Simulation summary

formula, symmetry, case, theory, remark, "Franck–Condon shift d_FC in charge state -1, from the geometry of charge state -2 [eV]", "Huang–Rhys factor on the q = -1 potential energy surface, starting from the q = -2 structure", "ħω_eff, charge state q = -1, along the -1/-2 configuration coordinate [meV]", "Franck–Condon shift d_FC in charge state -2, from the geometry of charge state -1 [eV]", "Huang–Rhys factor on the q = -2 potential energy surface, starting from the q = -1 structure", "ħω_eff, charge state q = -2, along the -1/-2 configuration coordinate [meV]"
monoclinic hafnium oxide, P2₁/c, "(Hᵢ–Nᵢ) defect complex, net spin 1 μB at charge -1 and 0 μB at charge -2, in a metastable form at charge -2", r2SCAN, one charge is never the lowest (negative U); the same atoms are lower as another defect; such values missed their lab check, 1.41, 45, 27, 1.60, 53, 27